Simulation summary

At the r²SCAN+rVV10 level, the reaction O-H* + O-VCl3* → (O)2VCl2* + HCl (later ligand exchange; following O-H* + VCl4 → O-VCl3* + HCl; the grafted V is bonded to one O and one OH of the surface) on amorphous SiO2 with 4.1 OH/nm² (slab model with a 1.45 nm² lateral cell) (remark: one patch of a glass that a learned potential made) shows a Bader charge of the reacting O atom at the transition state of -1.39 e, a Bader charge of the reacting H atom at the transition state of 0.49 e, a Bader charge of the reacting V atom at the transition state of 2.04 e and a Bader charge of the reacting Cl atom at the transition state of -0.49 e.